RuO$_2$ adsorbed on the Al/Ru termination of RuAl(110) by rev-vdW-DF2 → shortest bond from adsorbate Ru to surface Ru 2.25 Å, d$_{min}$(Ru–Al), adsorbate Ru to surface Al 2.42 Å, d$_{min}$(O–Al), adsorbate O to surface Al 1.83 Å, d$_{min}$(O–Ru), adsorbate O to surface Ru 2.06 Å, maximum Ru-O bond length within the adsorbate 2.19 Å
reaction AlH3(N(CH3)3)* → AlH3* + N(CH3)3* on Al-terminated Al3Ta(110) precovered with 7.2 Cl per nm², 1.4 nm² cell by harmonic transition-state theory on r2SCAN+rVV10//rev-vdW-DF2 (remark: the same calculation in rev-vdW-DF2 missed its lab check on clean surfaces' barriers; the layer has a lower arrangement that the search missed; the surface itself rearranges; may include a further rebuilding of the surface; may be too fast, as any rise to the separated fragments isn't counted; further bonds break past the saddle) → log10 of the probability of reaction per impinging gas molecule at 300 °C, provided the layer does not block it -0.6
reaction Ru(MeCp)2* → Ru(cyclo[C(CH2)CHCHCHCH])(MeCp)* + H* on Ru(0001) precovered with 7.5 NH per nm², 1.59 nm² cell by harmonic transition-state theory on rev-vdW-DF2 (remark: this method missed its lab check on clean surfaces' barriers; the layer has a lower arrangement that the search missed; may be too fast, as any rise to the separated fragments isn't counted) → log10 of the forward rate constant in s⁻¹ at 200 °C 4.3, log10 of the forward rate constant in s⁻¹ at 300 °C 5.8, log10 of the forward rate constant in s⁻¹ at 400 °C 6.8
migration of tantalum in the plane of the coincidence interface between Rh(111) and the N-terminated (111) face of TiN, matched at 16:13 surface cells, rotated by 13.9°, TiN strained by -0.4% and -0.4% by RPBE (remark: the same calculation in r2SCAN missed its lab check; an idealized interface) → solute segregation energy from the preferred site in bulk rhodium (negative for binding) -0.93 eV
gas-phase formation of WHCl$_5$ and GeH$_3$Cl from WCl$_6$ and GeH$_4$ via ligand exchange by ωB97X-D3(BJ) → ΔS$_{rxn}$ at 298 K and 1 bar 47.2 J/(mol K), ΔZPVE from reactants to products 6.4 kJ/mol
the reaction RuCl2(CO)3* → RuCl(CO)3* + Cl* on Ru/Si-terminated CsCl-type RuSi(110) precovered with 5.1 Cl per nm², 0.97 nm² cell by RPBE//rev-vdW-DF2 (remark: the surface itself rearranges; an adsorbed state may be short-lived; the layer rearranges into a higher form than its reference, and a lower one may exist; the reactant is unbound in this method, so this means little) → intrinsic activation energy of the surface step, from the adsorbed reactant 0.07 eV
Sb on the Si site at the coincidence interface between tetragonal MoSi$_2$(110) and N-terminated TiN(111), substituting for Si 1.8 Å from the interface plane, one solute atom per 0.71 nm², matched at 4:9 surface cells, rotated by 0.1°, TiN strained by 0.9% and 0.6% by r2SCAN meta-GGA (remark: not checked against measurements; an idealized interface, with no sites tried inside the TiN) → segregation energy from substitutional solution in the MoSi$_2$ bulk (negative when the solute is bound) -0.86 eV
a-SiO$_2$ with OH:Si = 1:6 (Si$_{36}$O$_{75}$H$_6$ cell), reaction Si-O + HBr → Si-Br + H-O of one molecule with one Si-O bond, lowest found in a search over such bonds by r2SCAN+rVV10 (remark: this method missed its lab check on reaction energies; the glass is a bond-switching model) → energy of the product minus that of the free molecule plus the empty glass -0.13 eV
freestanding ZrO$_2$ membrane with (001) faces and 6 cation layers, derived from the polar oIII polymorph (Pca2_1), polar axis c, 1×2 cell, with 2 × (OH⁻ added on the positive face and H⁺ added on the negative face), doped with 2 Ga for Zr and 1 O vacancy per 53 Å² cell, dopants in the outermost cation layer at the polarization's positive face by LDA on r2SCAN+rVV10 geometries (remark: not checked against measurements; includes a lasting rearrangement of the host; sensitive to the arrangement of H) → change in vacuum-level offset upon doping (positive-polarization face minus negative-polarization face) -0.27 eV
4H-silicon carbide, Be incorporated on the C sublattice, 4H polytype, charge +3, spin 1/2, on the quasi-cubic site of C, about C1 symmetry, nucleus: Si with 3 C at 1.84 to 1.93 Å and 1 Be at 2.37 Å, 3.15 Å from the atom with the most spin by r2SCAN on HSE06 geometries (remark: the isotropic part lacks core polarization) → isotropic ²⁹Si hyperfine parameter A$_{iso}$ -66.7 MHz, ²⁹Si dipolar hyperfine coupling T (A∥ = a$_{iso}$ + 2T) -8.30 MHz
ZrO$_2$($\bar{1}$11) (monoclinic, clean surface), F atom (bonded to C; F-C 1.31 Å; one of 2 alike) of intact adsorbed hexafluorobutadiene, coverage 0.75 per nm² by HSE06 ΔSCF on r2SCAN+rVV10 geometries (remark: its lab check passed, but had no case like this; at best metastable, as a reacted form is lower) → F 1s core-level binding energy (CLBE, from the surface's pre-adsorption vacuum level, aligned to one measured peak) 693.38 eV
Cu in Fm-3m, Co-H pair (Co on Cu's site and interstitial H), 108-site supercell, 1.82 Å apart, sharing 4 host neighbours, H beside 5 Cu by RPBE on rescaled r2SCAN geometries (remark: not checked against measurements) → pair binding energy (positive when binding is favorable) 0.179 eV
H-passivated Si(100)-2×1 surface made up of H–Si–Si–H dimers, band of the Hf-O stretch of O bonded to C and Hf (mixed with the O-C stretch of CH3 bonded to O; 2 modes per cell) at the reacting site after the step Si-H* + Hf(OMe)4 → Si-Hf(OMe)3* + MeOH, 1.2 nm² cell by r2SCAN+rVV10 (remark: not checked against measurements; the product may have lower forms) → IR intensity per cell from the dynamic dipole normal to the surface 3.5 km/mol
cubic diamond (carbon), substitutional Al impurity adjacent to interstitial H, net spin 0 μB at charge 0 and 1 μB at charge -1 by HISS (remark: the pair isn't bound at some charges; one vibration describes it poorly; the carrier changes its orbital on the way; from an extrapolated curve; such barriers missed their lab check, and real ones can be far lower) → classical electron capture barrier at charge 0 from the configuration coordinate diagram 1.38 eV, Marcus electron-capture barrier, q = 0 0.17 eV
HF-mediated aqueous Si-O bond scission in SiH(CH$_3$)$_2$-OSiH$_3$, modelling a silylated oxide or a low-k film, 3 further explicit waters, etchant at 1 mol/L, associative path by PBE0-D3(BJ)/SMD//B3LYP-D4 (remark: this method missed its lab check) → ΔG‡(25 °C, largest rise from reactants or any earlier minimum) 84.9 kJ/mol, common logarithm of the transition-state theory (TST) rate per bond per second in 1 molar etchant at 25 °C -2.1
HF-mediated aqueous Si-O bond scission in Si(CH$_2$Cl)(CH$_3$)$_2$-OSiH$_3$, modelling a silylated oxide or a low-k film, 3 further explicit waters, etchant at 1 mol/L, associative path by LC-ωPBE-D3(BJ)/SMD//B3LYP-D4 (remark: this method missed its lab check; the change with temperature is unreliable) → common logarithm of the transition-state theory (TST) rate per bond per second in 1 molar etchant at 80 °C -4.2
H_i defect in amorphous In-Al-Zn oxide, cation ratio In:Al:Zn = 3:1:2, mean over sites, Fermi level at the conduction band minimum, against ½H2 by HISS (remark: a learned potential made the glass; not checked against measurements; some of its traps are shallow in r2SCAN, and may ionise in a larger cell) → formation energy of the defect in the -1 charge state 0.25 eV
hexagonal AlN (P63mc) in which Ge substitutes for 1.39% of the Al (dopant concentration 6.7×10²⁰ cm⁻³), periodic array of neutral dopants, at the undoped r2SCAN lattice, no spin-orbit coupling by TASK on r2SCAN geometries (remark: not checked against measurements) → calculated VBM-referenced mean energy of the in-gap impurity band (IB) for minority spin 5.29 eV, calculated bottom of the in-gap minority-spin impurity band, measured from the valence band maximum 5.14 eV, calculated highest energy of the dopant-induced gap band in the minority spin channel with respect to the VBM 5.34 eV, percentage occupancy of the spin-down (minority) impurity band in the gap 0.0 %, Ge contribution to the minority-spin impurity band in the band gap 36 %, proportion of the impurity-induced minority-spin gap states on the germanium atom's nearest neighbours 47 %
gaseous IrCp(vtms)(CO)⁺, doublet, cation of: carbonyl(cyclopentadienyl)(vinyltrimethylsilane)iridium by ωB97X-D3(BJ) → net atomic charge of iridium in the Hirshfeld scheme 0.27 e, q$_{Hirshfeld}$(Cp) 0.39 e, Hirshfeld charge on the vinyltrimethylsilane ligand 0.23 e, Hirshfeld partial charge on the carbonyl (CO) ligand 0.11 e, Hirshfeld spin population ρ$_{spin}$(Ir) 0.51, Hirshfeld ρ$_{spin}$(Cp) 0.23
baddeleyite-type hafnia, Ba incorporated on the Hf sublattice adjacent to interstitial Cu, charge +1, spin 1, about C1 symmetry, nucleus: Ba with 8 O at 2.38 to 3.25 Å, part of the defect, 3.16 Å from the atom with the most spin by r2SCAN on HSE06 geometries (remark: the isotropic part lacks core polarization) → isotropic ¹³⁷Ba hyperfine coupling a 47.6 MHz, anisotropic ¹³⁷Ba hyperfine parameter b (A∥ = a + 2b) 15.7 MHz
alpha-aluminum oxide, Si incorporated on the Al sublattice adjacent to Zr incorporated on the Al sublattice, charge +1, spin 1/2, about C1 symmetry, nucleus: O with 3 Al at 1.84 to 1.93 Å and 1 Zr at 2.09 Å, 2.09 Å from the atom with the most spin by HSE06 hybrid DFT (remark: this charge is never the stable one) → ¹⁷O principal hyperfine coupling constant (smallest in magnitude) 3.10 MHz, intermediate-magnitude principal value of the ¹⁷O hyperfine tensor 3.44 MHz, largest-magnitude principal value of the ¹⁷O hyperfine tensor -10.9 MHz, core-polarization contribution to the ¹⁷O isotropic hyperfine coupling constant 2.33 MHz
α-cristobalite SiO$_2$(101) surface with 4.9 single silanol groups per nm², band of the torsion of OH bonded to Si (mixed with the Mo-C stretch of C bonded to Mo and O; one mode per cell) at the reacting site after the step Mo(CO)6 → Mo(CO)5* + CO, 1.6 nm² cell by r2SCAN+rVV10 (remark: the product may have lower forms; less sure, as it couples to atoms that were held) → contribution of the assigned motion to the band 61 %
SrTiO$_3$ with an amorphous structure, reaction Sr-O + NH3 → Sr-NH2 + H-O of one molecule with one Sr-O bond, at one 2.41 Å bond picked for a low transition state, with the attacked Sr bonded to 7 O, and the leaving O to 2 Ti and 1 Sr at angles of 106° and 159° to the bond, at the transition state by r2SCAN+rVV10 (remark: a learned potential made the glass; other bonds change too; the attacked bond doesn't fully break) → partial charge of the attacked strontium from Bader analysis 1.65 e, Bader charge on the leaving O atom -1.36 e, Bader charge on the N atom of the molecule -1.39 e, transferred-H Bader charge 0.60 e
anatase TiO$_2$ (I41/amd) doped with W on 6.25% of the Ti sites (1.8×10²¹ cm⁻³), periodic array of neutral dopants, at the undoped r2SCAN lattice, no spin-orbit coupling by TASK on r2SCAN geometries (remark: the same calculation in HSE06 missed its lab check) → calculated band gap change of the undoped host at the same electron concentration in a jellium background 0.207 eV, electron optical effective mass (undoped host, same electron concentration, jellium background) 1.46 mₑ, unscreened plasma frequency of the undoped host with the same number of electrons in a jellium background 1.86 eV
TiN in Fm-3m, La migration by the vacancy mechanism, on Ti's site, paired with a vacancy of Ti by r2SCAN meta-GGA (remark: not checked against measurements) → vacancy–solute binding energy, positive for attraction 0.26 eV
a-GaZnO (Ga:Zn = 1:2), O atom (of a hydroxyl; neighbours Ga at 2.04 Å (which has 5 O), Zn at 2.08 Å (4 O); H at 0.979 Å; 0.98 Å from the defect) at interstitial H (charge +1; as a hydroxyl; nearest metals Ga at 2.4 Å, Zn at 2.5 Å, Zn at 2.6 Å, Zn at 2.8 Å and Ga at 2.9 Å) by HSE06 on r2SCAN geometries (remark: such values missed their lab check; a learned potential made the glass; includes a lasting rearrangement of the glass) → C_Q (e²qQ/h) of ¹⁷O -6.12 MHz, asymmetry parameter of the nuclear quadrupole interaction 0.82
the first intermediate in the aqueous cleavage of the Si-O bond of SiF3-OSiH3 (a cluster model of SiO2) by H2O2 (keeping its O-O bond), 3 further explicit waters, etchant at 1 mol/L, associative path; at this point: adduct by B3LYP-D4/C-PCM → Si-O bond distance (bond to the leaving group) 1.640 Å
a-GaZnO (Ga:Zn = 2:1), O atom (bonded to 1 Ga and 2 Zn; 2.96 Å from the defect) at interstitial H (charge -1; as a hydroxyl; nearest metals Ga at 2.5 Å, Zn at 2.6 Å, Ga at 2.7 Å, Zn at 2.7 Å and Zn at 2.9 Å) by LAK on r2SCAN geometries (remark: such values missed their lab check; a learned potential made the glass; metals trap two of the electrons; includes a lasting rearrangement of the glass) → C_Q (e²qQ/h) of ¹⁷O 4.58 MHz
wurtzite aluminum nitride, Li incorporated on the Al sublattice adjacent to Y incorporated on the Al sublattice, charge -1, spin 1/2, about Cs symmetry by HSE06 hybrid DFT → total aluminum spin population 0.01 electrons, total lithium spin population 0.01 electrons, total nitrogen spin population 0.96 electrons, total yttrium spin population 0.02 electrons
amorphous In-Ga oxide (In:Ga = 2:1), O atom (bonded to 3 In; to 3 In and 1 Ga without the defect; 3.16 Å from the defect) at an O vacancy holding one H (charge -1; as H on metal; the missing O was bonded to 1 In and 2 Ga; nearest metals Ga at 1.7 Å, Ga at 1.9 Å, In at 1.9 Å, In at 3.2 Å and In at 3.3 Å) by HSE06 on r2SCAN geometries (remark: such values missed their lab check; a learned potential made the glass; it may ionize in a larger cell; metals trap two of the electrons, and in HSE06 such forms are almost never as stable as charge +1) → C_Q (e²qQ/h) of ¹⁷O 3.97 MHz
a-InGaO (In:Ga = 1:2), Ga atom (bonded to 5 O; 2.62 Å from the defect) at interstitial H (charge +1; as a hydroxyl; nearest metals Ga at 2.4 Å, Ga at 2.5 Å, In at 2.5 Å, Ga at 2.6 Å and In at 2.8 Å) by LAK on r2SCAN geometries (remark: such values missed their lab check; a learned potential made the glass) → ⁷¹Ga quadrupole coupling constant (C_Q) -8.6 MHz
bare Mo(110), band of the O-C stretch of CH bonded to two C and O (mixed with the C-C stretch of CH3 bonded to C; one mode per cell) at the reacting site after the step AlMe2(OiPr) → AlMe(OiPr)* + Me*, 1.1 nm² cell by rev-vdW-DF2 (remark: not checked against measurements; the product may have lower forms) → IR intensity per cell from the dynamic dipole normal to the surface 14 km/mol